Q: What does HSE06 + SOC give for electrons in AgCuAl₂Te₄ (No. 82)?
A: The thermoelectric power at 900 K and a carrier density of 1e+18 cm⁻³ is -522 μV K⁻¹, the thermoelectric power at 900 K and a carrier density of 1e+19 cm⁻³ is -338 μV K⁻¹, the thermoelectric power at 900 K and a carrier density of 1e+20 cm⁻³ is -212 μV K⁻¹ and the thermoelectric power at 900 K and a carrier density of 1e+21 cm⁻³ is -125 μV K⁻¹.

Task: estimate the r2SCAN + SOC result for holes in CaLa₂S₂F₄ (No. 139).
Answer: thermoelectric power at 900 K and a carrier density of 1e+18 cm⁻³ 772 μV K⁻¹, thermoelectric power at 900 K and a carrier density of 1e+19 cm⁻³ 574 μV K⁻¹, thermoelectric power at 900 K and a carrier density of 1e+20 cm⁻³ 380 μV K⁻¹ and thermoelectric power at 900 K and a carrier density of 1e+21 cm⁻³ 208 μV K⁻¹